[rMS-RPBEl] ordered Cd₀.₂₅Hg₀.₅Zn₀.₂₅Te₀.₂₅S₀.₇₅ in Cm (remark: doubtful: it includes the strain energy of another functional's geometry): CdHg₂ZnTe₄–CdHg₂ZnS₄ mixing energy (Cm endmembers as reference) = 57.65 meV/atom